{"formula": "clean W(100) surface", "case": "one impact of a neutral 25 eV He atom, incident along the normal, on a line that passes 1.45 Å from W at the top and 1.35 Å from W 1.5 Å below the top, slab at 0 K", "xc": "RPBE on r²SCAN geometries", "remark": "not checked against measurements; a longer run might end differently; one trajectory, not a mean", "energy of the relaxed slab containing the He, plus the ejecta at rest, minus that of the untouched slab and the free projectile [eV]": 6.22}
{"formula": "fluorinated monoclinic HfO2(-111) surface with 18.3 F atoms per nm²", "case": "one impact of a neutral 75 eV Ar atom, incident along the normal, aimed at a point 0.1 Å from the highest Hf atom, on a line that passes 0.54 Å from F 1.8 Å above the top and 0.10 Å from Hf at the top, slab at 0 K", "xc": "r²SCAN+rVV10 on r²SCAN geometries", "remark": "not checked against measurements; one trajectory, not a mean", "residual energy change ΔE (relaxed slab and departed species at rest minus unperturbed slab and free projectile) [eV]": 7.77}
{"formula": "Si3N4 (amorphous, with F and NH, rearranged)", "case": "one impact of a neutral 25 eV Br atom, incident along the normal, on a line that passes 1.77 Å from H 0.7 Å above the top and 1.30 Å from N at the top, slab at 0 K", "xc": "RPBE on r²SCAN geometries", "remark": "not checked against measurements; a longer run might end differently; one trajectory, not a mean; a learned potential made the glass", "energy of the relaxed slab containing the Br, plus the ejecta at rest, minus that of the untouched slab and the free projectile [eV]": -0.40}
{"formula": "α-quartz SiO2(0001) with 9.7 geminal silanols per nm², after 9.7 exchanges per nm² of OH for F", "case": "one impact of a neutral 50 eV Ar atom, incident along the normal, aimed at a point 0.1 Å from the highest Si atom, on a line that passes 0.91 Å from F 1.3 Å above the top and 0.10 Å from Si at the top, slab at 0 K", "xc": "PBEsol on r²SCAN geometries", "remark": "not checked against measurements; one trajectory, not a mean", "residual energy change ΔE (relaxed slab and departed species at rest minus unperturbed slab and free projectile) [eV]": 7.14}
{"formula": "initially bare Si(100), with buckled dimers (p(2×2)), after adding 10.2 Cl per nm²", "case": "one impact of a neutral 25 eV Xe atom, incident along the normal, aimed at a point 0.1 Å from the highest Si atom, on a line that passes 1.85 Å from Cl 1.0 Å above the top and 0.10 Å from Si at the top, slab at 0 K", "xc": "RPBE on r²SCAN geometries", "remark": "not checked against measurements; one trajectory, not a mean", "residual energy change ΔE (relaxed slab and departed species at rest minus unperturbed slab and free projectile) [eV]": 3.65}
{"formula": "bare amorphous InGaZnO4", "case": "one impact of a neutral 35 eV Ar atom, incident along the normal, on a line that passes 0.86 Å from O 2.0 Å below the top and 1.02 Å from Zn 2.0 Å below the top, slab at 0 K", "xc": "r²SCAN+rVV10 on r²SCAN geometries", "remark": "not checked against measurements; one trajectory, not a mean; a learned potential made the glass", "residual energy change ΔE (relaxed slab and departed species at rest minus unperturbed slab and free projectile) [eV]": 2.82}